Calculated properties

r2SCAN + transition-state theory with a kT/h prefactor gives a regular Si-O bond near the interface of SiO2 on the polar faces of 4H-SiC (0.1 Å into the amorphous SiO2 from interface 1, the Si face, (0001), of 4H-SiC against SiO2, total charge 0, reaction: Si-O + H2 → Si-H + H-O) (remark: one path at one site in one model; the reactants have a lower arrangement; not checked against measurements) a log10 of the zero-point-corrected forward rate per second (at 125 °C) of -2.5 and a log10 of the zero-point-corrected forward rate per second (at 400 °C) of 4.1.

HSE06 + transition-state theory with a kT/h prefactor predicts that an N dangling bond (back-bonded to two Si) near the nitrided SiO₂/Si(001) interface (1.9 Å into the amorphous SiO2 from interface 2, total charge +1, reaction: N-H → bare N + H in a nearby bond) (remark: one path at one site in one model; a carrier stays in the bands, so the reacting atoms have another charge; not checked against measurements) has a log10 of the zero-point-corrected forward rate per second (at 125 °C) of -34.1, a log10 of the zero-point-corrected forward rate per second (at 400 °C) of -14.7, a log10 of the zero-point-corrected reverse rate per second (at 125 °C) of 4.3 and a log10 of the zero-point-corrected reverse rate per second (at 400 °C) of 8.1.

HISS + transition-state theory with a kT/h prefactor gives an N dangling bond (backed by two Si) near the interface of nitrided SiO2 on Si0.75Ge0.25(110) strained to Si (0.3 Å into the amorphous SiO2 from interface 2, total charge +1, reaction: N-H → bare N + H in a nearby bond) (remark: one path at one site in one model; the bonds that change differ from those named; a carrier stays in the bands, so the reacting atoms have another charge; not checked against measurements) a log10 of the zero-point-corrected forward rate per second (at 125 °C) of -29.1 and a log10 of the zero-point-corrected forward rate per second (at 400 °C) of -11.7.

r2SCAN+rVV10 + transition-state theory with a kT/h prefactor gives an O vacancy near the interface of amorphous SiO2 on amorphous InGaZnO4 (model 2) (1.8 Å into the amorphous SiO2 from interface 2, total charge 0, reaction: the O vacancy + H2 → 2 H on its cations) (remark: one path at one site in one model; not checked against measurements) a log10 of the zero-point-corrected forward rate per second (at 125 °C) of -8.4, a log10 of the zero-point-corrected forward rate per second (at 400 °C) of 0.5, a log10 of the zero-point-corrected reverse rate per second (at 125 °C) of -10.5 and a log10 of the zero-point-corrected reverse rate per second (at 400 °C) of -0.7.